formula & space group & system & theory & remark & result & experiment \\
\hline
NiFeO(AsO$_{4}$) & P$\bar{1}$ & - & a test of r2SCAN+U's magnetic order (no splitting calculated) & - & average altermagnetic splitting ⟨ΔE⟩ from HSE06 0.000 eV & - \\
cesium cadmium arsenide (Cs$_{4}$CdAs$_{2}$) & R$\bar{3}$m & - & DFT (r2SCAN) & - & E$_{f}$ -0.56 eV/atom & - \\
vanadium fluoride (VF$_{4}$) & Ima2 & - & PET-OMat, harmonic (on a structure that the potential relaxed and DFT didn't) & - & MLIP-predicted lowest ω$_{opt}$(Γ) (< 0 if imaginary) -11 cm^-1; highest zone-centre mode wavenumber from an ML force field neglecting LO/TO splitting 789 cm^-1; lowest cell-doubling zone-boundary phonon frequency (MLIP, imaginary modes shown as negative) -44 cm^-1; MLIP minimum phonon frequency ω$_{min}$ (negative if imaginary, otherwise 0) -44 cm^-1; upper limit of the phonon spectrum predicted by an ML potential 816 cm^-1 & - \\
iron telluride (Fe$_{3}$Te) & Pmmn & - & DFT (r2SCAN) & - & mean atomic volume 17.6 Å³/atom & - \\
thorium iridium antimonide (ThIrSb) & F$\bar{4}$3m & - & DFT (r2SCAN) & - & crystal density 11.86 g/cm³; cohesive energy (E$_{coh}$) 6.26 eV/atom & - \\
potassium thallium oxide (KTlO$_{2}$) & R$\bar{3}$m & - & DFT (r2SCAN) & - & mean atomic volume 15.7 Å³/atom & - \\
manganese oxide (Mn$_{3}$O$_{4}$) & Pbam & - & DFT (r2SCAN) & - & crystal density 5.41 g/cm³; energy relative to competing phases 80 meV atom⁻¹; cohesive energy (E$_{coh}$) 5.01 eV/atom & Mn3O4 (I41/amd): cohesive energy = 3226.6 kJ/mol (enthalpy of atomisation at 298 K); Mn3O4 (hausmannite, I41/amd): density = 4.8 g/cm³ (artificial oxide, specific gravity) \\
Ta5RuB4 & Pmmn & - & DFT (PBE) & - & total magnetic moment per atom 0.00 Bohr magnetons per atom & - \\
orthorhombic NaClO$_{4}$ & Cmcm & - & hybrid DFT (HSE06) & - & calculated lowest direct bandgap 8.37 eV & - \\
Ti$_{3}$SbH & P6$_{3}$/mmc & - & DFT (r2SCAN) & - & maximum atomic magnetic moment μ$_{max}$ 0.40 μ_B; μ$_{0M}$ 0.34 T; magnitude of the spin polarisation of the Fermi-level density of states 28 %; energy change from FM to the most stable non-FM ordering 16 meV per magnetic atom & - \\
FeTeSe & Pmn2$_{1}$ & - & DFT (r2SCAN) & - & mean atomic volume 18.8 Å³/atom & - \\
Pt$_{2}$CoGa intermetallic & I4/mmm & - & DFT (r2SCAN) & - & total magnetic moment per atom 0.55 Bohr magnetons per atom & - \\
FeSbO$_{4}$ & I4$_{1}$md & - & r2SCAN+rVV10 & - & crystal density 6.10 g/cm³; energy relative to competing phases -76 meV atom⁻¹; cohesive energy (E$_{coh}$) 4.86 eV/atom & FeSbO4 (rutile, P42/mnm): density = 6 g/cm³ (powder) \\
TaRe2 & P63/mmc & - & DFT (r2SCAN) & - & modulus of rigidity (G) 80 GPa; E 222 GPa & - \\
ytterbium uranium tantalum germanide (YbUTa$_{3}$Ge$_{4}$) & P2$_{1}$ & - & DFT (r2SCAN) & - & crystal density 12.31 g/cm³; energy relative to competing phases 7 meV atom⁻¹; cohesive energy (E$_{coh}$) 5.74 eV/atom; D(E$_{F}$) 0.77 per eV per atom & - \\
Cs$_{2}$Hg$_{2}$I$_{5}$Br & P1 & - & DFT (r2SCAN) & - & mean atomic volume 48.0 Å³/atom & - \\
FeCrO(PO$_{4}$) & C2/c & transition: Néel & r2SCAN+U fit to orders, Monte Carlo & - & Néel temperature T$_{N}$ from a fit to the energies of magnetic orderings 87 K & - \\
cobalt iron molybdenum oxide (CoFeMoO$_{6}$) & P4$_{2}$nm & - & r2SCAN+rVV10 & - & crystal density 5.68 g/cm³; cohesive energy (E$_{coh}$) 5.41 eV/atom & - \\
BiCuF6 & P21/c & - & DFT (r2SCAN) & - & mean atomic volume 15.2 Å³/atom & - \\
rubidium potassium telluride (RbKTe) & P6$_{3}$/mmc & - & r2SCAN+rVV10 & - & crystal density 3.62 g/cm³; energy relative to competing phases 13 meV atom⁻¹; cohesive energy (E$_{coh}$) 2.63 eV/atom & - \\
KCoVO4 & I-4 & - & DFT (PBE) & - & mean atomic volume 17.7 Å³/atom & - \\
B$_{6}$As & R$\bar{3}$m & - & diffusion Monte Carlo on cohesion (with LDA's fixed nodes, against r2SCAN+rVV10) & - & ΔE$_{coh}$ (DMC − DFT) -0.22 eV/atom & - \\
LaAuSn intermetallic & P6$_{3}$/mmc & - & the RPA on formation and cohesion (on PBEsol's orbitals) & from white Sn & random-phase-approximation (RPA) formation energy -0.88 eV/atom & - \\
SrAlBO$_{4}$ & Cc & - & DFT (PBE) & - & E$_{f}$ -2.84 eV/atom & - \\
cobalt manganese molybdenum oxide (CoMn$_{2}$MoO$_{6}$) & R3 & - & r2SCAN+U & - & maximum atomic magnetic moment μ$_{max}$ 4.13 μ_B; μ$_{0M}$ 0.00 T; energy change from FM to the most stable non-FM ordering -21.8 meV per magnetic atom & - \\
TiNb2 & P4/nmm & - & DFT (PBE) & - & mean atomic volume 17.8 Å³/atom & - \\
Sr$_{2}$Sn intermetallic & Pnma & - & hybrid DFT (HSE06) & - & calculated band gap E$_{g}$ 0.58 eV & - \\
RhOF & Pmn2$_{1}$ & - & DD-r2SCANH with spin-orbit coupling & - & calculated band gap E$_{g}$ 1.44 eV & - \\
vanadium rhenium nitride (V$_{2}$ReN$_{2}$) & I4/mmm & - & DFT (r2SCAN) & - & E$_{f}$ -0.93 eV/atom & - \\
cesium scandium hafnium oxide (CsScHfO$_{4}$) & P$\bar{1}$ & gap: HSE06, wavelength: 589, thickness: 500 & an independent-particle absorption spectrum (r2SCAN, shifted to HSE06's gap) & - & V$_{d}$ 41.5 & - \\
TbMn2Ge2 & I4/mmm & - & DFT (PBE) & 4f moments left out & maximum atomic magnetic moment μ$_{max}$ 2.13 μ_B; μ$_{0M}$ 0.00 T; magnitude of the spin polarisation of the Fermi-level density of states 0.0 %; energy change from FM to the most stable non-FM ordering -19 meV per magnetic atom & ordered moment = 7.8 μB (for Tb) \\
Cs$_{2}$SbF$_{5}$ & I4mm & - & DFT (r2SCAN) & - & mean atomic volume 23.9 Å³/atom & - \\